Computed values

| Compound | Space group | Functional | ΔEf [eV atom⁻¹] |
|---|---|---|---|
| CaPt2GaGe | P4/nmm | r2SCAN meta-GGA | -0.87 |